Crystal & System & Method & Remark & Bader charge of the reacting Ru atom at the transition state [e] & Bader charge of the reacting C atom at the transition state [e] & Bader charge of the reacting H atom at the transition state [e] \\
\hline
bare Ru(0001) surface & reaction Ru(EtCp)2 → C14H17Ru* + H* (by C-H scission; Ru(EtCp)2 = bis(ethylcyclopentadienyl)ruthenium) at a full inhibitor layer of (dimethylamino)dimethyl(3,3,3-trifluoropropyl)silane (bound by SiMe2(C2H4CF3)(NMe2) → SiC7H15NF3* + ½ H2; 1.9 per nm²), less one molecule per cell,, slab cell with a surface area of 1.57 nm² & r2SCAN+rVV10 & an unconfirmed saddle & 0.12 & -0.29 & -0.03 \\